DFT results

## Si(100)-(2×1) surface with all dimers doubly occupied by F (one per dimer atom), one impact of a neutral 5 eV H atom, normal incidence, aimed 0.1 Å from the highest Si atom, on a line passing 0.59 Å from an F 1.5 Å above the top and 0.10 Å from an Si at the top, slab at 0 K, depths below the host's highest atom, negative above it
r2SCAN molecular dynamics results
remark: one trajectory, not a mean
projectile–nearest-atom separation at 13.9 fs: 1.64 Å
projectile–nearest-atom separation at 16.7 fs: 1.13 Å
projectile–nearest-atom separation at 30.9 fs: 1.52 Å
projectile–nearest-atom separation at 47.2 fs: 1.54 Å
projectile–nearest-atom separation at 66.8 fs: 1.81 Å
projectile–nearest-atom separation at 86.2 fs: 2.92 Å